Simulation summary

Formula  Space group  Functional  Net moment [μB per atom]
monoclinic Cs2MnI4  #11  r2SCAN+rVV10  0.00
orthorhombic NaB2CN  #26  DFT (r2SCAN)  0.00
cubic sodium hexafluoroniobate(V)  #225  hybrid DFT (HSE06)  0.00
triclinic CoTiO2(OH)3  #1  r2SCAN+rVV10  0.00
phenacite-type trigermanium tetranitride  -  DFT (r2SCAN)  0.00
alpha-disodium disulfide  -  hybrid DFT (HSE06)  0.00
tetragonal Na3Ta6W8H15  #139  DFT (r2SCAN)  0.00
monoclinic Lu2Ru3B10  #10  DFT (PBE)  0.00